Task: estimate the HSE06 result for F4 La1 Tl1 in P4/mmm.
Answer: calculated band gap 5.08 eV

Task: estimate the r2SCAN result for Ni1 O5 Ra1 Y2 in Immm.
Answer: calculated band gap 2.30 eV